Calculated properties

HSE06 predicts that trigonal InGa₅Sb₆ (P3m1) has an E_form of -0.22 eV/atom.
r2SCAN+D4 predicts that Sr2OPo (P4/nmm) has a lowest ω_opt(Γ) (< 0 if imaginary) of 40.68 cm-1, a mean electronic dielectric constant ε_∞ of 5.295, a zero-frequency electronic refractive index (directional average) of 2.301 and a n_e − n_o of -0.118.
r2SCAN gives tetragonal Y₂SiMoO₈ (I4̄) (ε_biax = +1.2% in the (001) plane) a static relative permittivity of 15.7.
r2SCAN predicts that rhombohedral Mg₂SeTe (R3̄m) (uniaxial [11̄00] strain of +1%) has a mean transverse normal strain of -0.220 %.
r2SCAN predicts that tetragonal K₂CdSiSe₄ (I4̄2m) has a harmonic average of the effective mass of holes over crystal directions of 1.278 m_0.
PBEsol predicts that trigonal NaLiBe₂Sb₂ (P3̄m1) (uniaxial [112̄0] strain of +2.4%) has a cell parameter a of 4.138 Å, a lattice parameter c of 7.839 Å, a ρ of 4.107 g cm⁻³, a ⟨d_NN⟩ of 2.629 Å, a shortest bond length from Be to its first coordination sphere of 2.478 Å and a maximum first-shell Be–neighbour separation r_max of 2.768 Å.
PBEsol gives hexagonal MgZn₂Se₃ (P6₃mc) a harmonic average of the effective mass of holes over crystal directions of 0.312 m_0, a VRH shear modulus G of 21.53 GPa, a Hill Young's modulus E_H of 57.44 GPa, a C11 of 88.94 GPa and a C12 of 44.90 GPa.
MACE-MPA-0 (machine-learned potential) gives A15 W3Si (Pm-3n) a mean atomic volume of 14.9 A^3/atom.
PBEsol gives trigonal In₄P₃As (P3m1) (remark: doubtful: the gap is so narrow that the bands may be inverted) an average electron effective mass of 0.03 m_0.
r2SCAN gives trigonal Zn₃Pb₃Se₅Te (P3m1) (at the lattice parameters of Zn₃Hg₃Se₅Te) a ⟨d_NN⟩ of 2.552 Å and an average distance from the Pb site to its 4 nearest neighbors of 2.838 Å.
HSE06+D3(BJ) predicts that Ta3NbSe8 (R-3m) has a mean atomic volume of 20.6 A^3/atom.
OFR2 gives orthorhombic MgHg₂Te₃ (Imm2) (P = 6 GPa) a mean atomic volume of 30.4 A^3/atom.
DSH+SOC predicts that ZrCoBi (F-43m) has a calculated min. direct gap of 1.456 eV.
PBEsol gives tetragonal ZrNbGe₂Sb₂ (P4mm) (ε_biax = -2% in the (001) plane) a density of electronic states g(E) within roughly 0.2 eV on either side of the Fermi level of 0.267 states/eV per atom, an E(ε) − E(0) of 12.38 meV atom⁻¹ and an average in-plane stress (σ_xx + σ_yy)/2 (tensile > 0) of -5.155 GPa.
r2SCAN gives LaScSe2O2 (Aea2) (remark: doubtful: the cell and its end members may not have kept one structure) a formation energy referenced to the Cmce phases of ScSeO and LaSeO of 52.62 meV atom⁻¹.
r2SCAN predicts that Nb3Cr (Immm) has a mean atomic volume of 16.4 A^3/atom.